Simulation summary

| crystal | symmetry | case | theory | remark | calculated bandgap energy [eV] |
|---|---|---|---|---|---|
| ScGeTaO6 | P42nm | (100) surface, 7.0 Å film | DFT (r2SCAN) | - | 3.27 |
| Zr2N2O | C2/m | - | SCAN+rVV10 | - | 2.13 |
| ordered Hf0.5Ti0.5MoWO9 | I4mm | - | hybrid DFT (HSE06) | - | 0.00 |
| VMo2Mn3 | P4/mmm | - | DFT (r2SCAN) | doubtful | 0.00 |
| ordered Hf0.5Zr0.5S1.5Te0.5 | Pm | isolated sheet, layer count 1 | rev-vdW-DF2 | - | 0.00 |
| NbRuO4 (1 0 0) | P-42_1m | t_film = 7.2 Å | hybrid DFT (HSE06) | - | 0.00 |
| Pd2Sr3Ge4 | - | (110)-cut slab, approximately 8 Å thick, indexed in the ordered unit cell, with Ni on the outermost Pd sites | DFT (PBEsol) | - | 0.00 |
| CaSr4Ba7 (10-10) | P-3m1 | t_film = 5.8 Å | HSE03 | - | 0.00 |
| AlGa2Ta | I4/mmm | - | optB88-vdW | - | 0.00 |
| CaBa8 (1 0 0) | I4/mmm | t_film = 6.4 Å | hybrid DFT (HSE06) | - | 0.00 |
| Ti6Ta2Mo | P-3 | (11-20) surface, 11.8 Å film | hybrid DFT (HSE06) | - | 0.00 |
| WMo | Amm2 | - | hybrid DFT (HSE06) | - | 0.00 |
| CoZr2Ge2 | C2/m | - | r²SCAN+rVV10 | - | 0.00 |
| Y2Pd2Ga | P4/mbm | (100) surface, 11.2 Å film | DFT (PBEsol) | - | 0.00 |
| rubidium nickel tribromide (10-10) | P6_3/mmc | t_film = 18.8 Å | hybrid DFT (HSE06) | not the ground state | 3.36 |
| Mg3Ga | Pm-3m | - | HISS | - | 0.00 |